Calculated properties

crystal & case & theory & remark & upper edge of the ALD window within the scanned range of 50 to 400 °C [°C] \\
\hline
thermal Ni ALD on Ni(111) with CpNi(allyl) dosed first, O2 second and CH3OH third & doses: 10 Pa for 2 s then 100 Pa for 10 s then 100 Pa for 10 s, with 5 s purges & a mean-field microkinetic model on rev-vdW-DF2 (worse than guessing on published processes) & this model missed its lab check; may miss an oxide, with no Hubbard U; the model has no sink for the precursor's carbon, so any that stays limits growth; no sign that the precursor is stable; saturation is unsure, as dense layers rebuild the surface; rests on which adsorbates are assumed to crowd each other; the precursor may go on decomposing, so the real window may end far lower; the film may be impure & 400 \\